Computed values

cubic Cr3Ga (space group Pm-3n, no. 223)
functional: r²SCAN
D(E) averaged from about 0.2 eV below to about 0.2 eV above EF: 0.655 states/eV per atom

monoclinic ordered MgS0.75Te0.25 (space group Pm, no. 6), +0.75% uniaxial strain along [010]
functional: GGA-PBEsol
electron band mass: 0.23 mₑ